Formula; Space group; System; Functional; Remark; Result
GeHf5N8; Pm, monoclinic; -; optB86b-vdW; doubtful; hole mass (harmonic mean over directions) 1.675 m_e
AsBiCa2K2; P4mm, tetragonal; -; GGA-PBEsol; doubtful; hole mass (harmonic mean over directions) 1.789 m_e
GaInO3; R3c, rhombohedral; -; GGA-PBE; -; hole mass (harmonic mean over directions) 1.617 m_e
Lu2Si2O7 (lutetium pyrosilicate); Fd-3m, cubic; uniaxially strained by +1% along [110], zero transverse strain; GGA-PBEsol; doubtful; hole mass (harmonic mean over directions) 1.318 m_e
TiSiN2O; Cc; at 8 GPa; r²SCAN; doubtful; hole mass (harmonic mean over directions) 3.347 m_e
AsGa6P4Sb; Cm, monoclinic; -; GGA-PBEsol; -; "hole mass (harmonic mean over directions) 0.146 m_e; shear modulus (Hill average) 46.65 GPa; Young's modulus (Hill average) 116.0 GPa; Poisson's ratio (Hill average) 0.243; Vickers hardness (empirical estimate) 7.045 GPa"
Hf2Zr3O10; R-3m; -1% uniaxial strain along [0001]; LAK; -; hole mass (harmonic mean over directions) 0.725 m_e
YAlGa2N4; I-4; +1.6% uniaxial strain along [001], other dimensions held; GGA-PBEsol; -; "hole mass (harmonic mean over directions) 1.802 m_e; energy relative to the unstrained cell 1.774 meV/atom; uniaxial stress, positive in tension 2.993 GPa"
GaN3ScY; Imm2, orthorhombic; same cell size and shape as YScInN3; LDA; -; hole mass (harmonic mean over directions) 0.566 m_e
Sb2O3; Fd-3m; -; LDA; -; hole mass (harmonic mean over directions) 1.978 m_e
Bi2S3 (bismuth sulfide); -; 2D form; PBE+D3; doubtful; hole mass (harmonic mean over directions) 1.096 m_e
HfO6Pb2Zr; P4mm, tetragonal; -; GGA-PBEsol; -; hole mass (harmonic mean over directions) 0.566 m_e